* Mg3Pd12W (No. 123), at 6 gigapascals: r²SCAN theoretical electronic band gap 0.00 eV
* ScInN2 (R-3m): r²SCAN lowest ω_opt(Γ) (< 0 if imaginary) 139.2 cm⁻¹
* Cs3O4F (I4/mmm), at 4 GPa: SCAN+rVV10 density of electronic states g(E) within roughly 0.2 eV on either side of the Fermi level 1.223 states/eV per atom
* MnNi5 (No. 189), ε_biax = -1.5% in the (0001) plane: GGA-PBEsol out-of-plane strain ε_⊥ for the (0001) orientation 0.894 %
* W5Cu (P4/mmm): SevenNet-l3i5 (machine-learned potential) average volume per atom 15.6 Å³ per atom
* Co2Ni3 (No. 65), constrained to the Rh3Co2 lattice: AM05 density of electronic states g(E) within roughly 0.2 eV on either side of the Fermi level 1.529 states/eV per atom, degree of spin polarisation around E_F -77.69 %, largest atomic spin magnetic moment 1.811 Bohr magnetons
* Li2MnSe4Si (No. 82): r²SCAN average volume per atom 23.5 Å³ per atom
* Co6ScZr5 (No. 71), ferromagnetically ordered: r²SCAN magnetization M 0.44 Bohr magnetons per atom
* Lu2O5Sr2 (No. 123): HISS+SOC lowest ω_opt(Γ) (< 0 if imaginary) -92.06 cm⁻¹
* Na2CuSbS4 (I-42m): r²SCAN average electron effective mass 0.29 mₑ
* ordered Pd2AgZn0.5Hg0.5 (No. 123): r²SCAN density of electronic states g(E) within roughly 0.2 eV on either side of the Fermi level 0.235 states/eV per atom
* Ca3Al2P4 (C2/c): r²SCAN bulk modulus B_0 63 GPa